Calculations on 6L WSe2 (AbA/BcB/CaC/AbA/BcB/CaC) (atomic planes listed from the bottom, A/B/C for anions and a/b/c for cations) with LDA (remark: not checked against measurements; the LDA lacks long-range dispersion) yield an interlayer binding energy E_b per interface of 12.45 meV Å⁻².

With LDA, we obtain for an antiparallel bilayer of PtS2 on GaS sliding from AbbA BaC to AbbA CbA stacking (sites lettered from the bottom, anions in capitals, strained to a common lattice) (remark: not checked against measurements; the LDA lacks long-range dispersion) an interlayer binding energy (in AbbA CbA stacking) of 10.75 meV/Å².

With optB86b-vdW, we obtain for a sliding α-In2Se3 vdW bilayer (outer cation planes fourfold coordinated, initial stacking AbBcA BaCcB, final stacking AbBcA CbAaC) (-2% in-plane biaxial strain, sites labeled bottom to top, uppercase for anions and lowercase for cations) (remark: not checked against measurements; a layer's own planes slip at some shifts, so it may keep its form only by symmetry; sensitive to the choice of valence shells) an interlayer BE of 20.16 meV Å⁻² and a maximum interlayer shear stress of 334 MPa.

Calculations on a 3-layer stack of GaS in AbbA BccB AbbA stacking (atomic planes listed from the bottom, A/B/C for anions and a/b/c for cations) with LDA (remark: not checked against measurements; the LDA lacks long-range dispersion) yield an interlayer binding energy E_b per interface of 8.47 meV Å⁻².

Calculations on a 5-layer stack of BN in Ab Ca Ac Ca Ac stacking (sites lettered from the bottom, anions in capitals) with r2SCAN+rVV10 (remark: not checked against measurements) yield an interlayer binding energy E_b per interface of 21.41 meV Å⁻², an electrostatic potential jump from the vacuum below to the vacuum above of -120.8 mV and a 2D electric polarization along the upward surface normal of -1.070 pC/m.

With r2SCAN+rVV10, we obtain for a 5-layer stack of MoS2 in AbA BcB CbC AcA CaC stacking (sites lettered from the bottom, anions in capitals) (remark: not checked against measurements) an interlayer binding energy E_b per interface of 22.24 meV Å⁻², an electrostatic potential jump from the vacuum below to the vacuum above of 0.9 mV and a 2D electric polarization along the upward surface normal of 0.008 pC/m.

With optB86b-vdW, we obtain for a bilayer of MoSSe (S-Mo-Se from the bottom) on MoSSe (Se-Mo-S from the bottom) sliding from AbA BaB to AbA CbC stacking (atomic planes listed from the bottom, A/B/C for anions and a/b/c for cations) (remark: not checked against measurements; sensitive to the choice of valence shells) an interlayer E_b (AbA BaB) of 24.89 meV Å⁻², a sliding energy barrier from AbA BaB stacking of 18.11 meV per unit cell, an activation energy per unit area for sliding away from the AbA BaB registry of 2.010 meV Å⁻², a lateral sliding barrier from the AbA CbC-stacked structure of 10.00 meV per unit cell and an ideal interlayer shear strength for sliding from AbA BaB stacking of 481 MPa.

Calculations on monolayer H-MoTe2 on a polar monolayer of CuInP2S6 (√3×√3 on 1×1 cells, rotated by 30°, the polar layer strained to fit, the polar layer's dipole towards H-MoTe2, which lies on its side with the Cu) with rev-vdW-DF2 (remark: not checked against measurements) yield an interlayer BE of 21.36 meV Å⁻², an interlayer spacing d (between the facing atomic planes) of 3.290 Å and an electrostatic potential difference (top vacuum minus bottom vacuum) of 0.565 V.

Calculations on a 5-layer stack of WS2 in AbA CaC AbA BaB AbA stacking (atomic planes listed from the bottom, A/B/C for anions and a/b/c for cations) with LDA (remark: not checked against measurements; the LDA lacks long-range dispersion) yield an interlayer binding energy E_b per interface of 12.38 meV Å⁻².

Calculations on a parallel bilayer of H-MoTe2 sliding from AbA BcB to AbA CaC stacking (at +2% biaxial strain, sites lettered from the bottom, anions in capitals) with optB86b-vdW (remark: not checked against measurements; sensitive to the choice of valence shells) yield an interlayer BE of 24.59 meV Å⁻², an energy barrier for interlayer sliding of 24.71 meV per unit cell, a lateral sliding barrier divided by the in-plane cell area of 2.216 meV Å⁻² and a maximum interlayer shear stress of 543 MPa.

With rev-vdW-DF2, we obtain for a single PtS2 sheet on a polar monolayer Ga2S3 substrate of the α-In2Se3 structure type (1×1/1×1 stack, matching strain applied to the polar layer, its 6-fold side facing PtS2 and its polarization P pointing away) (remark: not checked against measurements) an interlayer BE of 18.96 meV Å⁻², an interlayer spacing d (between the facing atomic planes) of 2.890 Å and an electrostatic potential difference (top vacuum minus bottom vacuum) of -1.602 V.

With rev-vdW-DF2, we obtain for an antiparallel bilayer of GaSe sliding from AbbA BaaB to AbbA CbbC stacking (atomic planes listed from the bottom, A/B/C for anions and a/b/c for cations) (remark: not checked against measurements; sensitive to the choice of valence shells) an interlayer binding energy (in AbbA CbbC stacking) of 15.65 meV/Å², a sliding barrier (out of AbbA CbbC stacking) of 15.67 meV per unit cell, a sliding barrier per area (out of AbbA CbbC stacking) of 1.265 meV/Å², a sliding barrier (out of AbbA BaaB stacking) of 12.61 meV per unit cell and a peak interlayer shear stress (out of AbbA CbbC stacking) of 297 MPa.